DFT results

GdBr2F [P63/mmc] by r2SCAN+rVV10 → average volume per atom 24.3 Å^3/atom